Simulation summary

We ran MACE-MPA-0 (machine-learned potential) on tetragonal CdIn2O4 (cadmium indium oxide) (space group P-42m) and found that its elastic constant C44 is 28.65 GPa and its Poisson's ratio (Hill average) is 0.344. We ran r2SCAN meta-GGA on tetragonal Fe2NiPb (space group P4/mmm) (remark: doubtful) and found that its shear modulus (Hill average) is 40.64 GPa, its Young's modulus (Hill average) is 110.5 GPa and its Poisson's ratio (Hill average) is 0.359. When monoclinic MnFe5CoGe (space group P2/m) (P2/m-type order, 32% pairs of dissimilar atoms) is calculated with HSE06 hybrid DFT, the density of states within about 0.4 eV of the Fermi level is 0.308 states/eV per atom, the spin polarisation near the Fermi level is -16.10 % and the largest spin moment on one atom is 3.328 μB. When rhombohedral SrLa2HfO6 (space group R-3) is calculated with HSE06 hybrid DFT, the volume is 15.8 Å³ per atom.